DFT results

| Crystal | System | Theory | Remark | ΔE_B(O 1s, initial state) with respect to the pristine-film O average [eV] | Initial-state oxygen 1s core-electron binding energy minus that of the same atom without the defect [eV] |
|---|---|---|---|---|---|
| InGaZnO4 in the amorphous phase | O atom (bonded to 2 In and 1 Ga; 3.96 Å from the defect) at interstitial H (charge +1; as a hydroxyl; nearest metals Ga at 2.4 Å, Ga at 2.6 Å, In at 2.7 Å, In at 2.8 Å and In at 2.8 Å) | r2SCAN | not checked against measurements; a learned potential made the glass; without the cell's charged background, about 0.2 eV higher per unit of positive charge; with the core hole its sign may differ | -0.01 | 0.09 |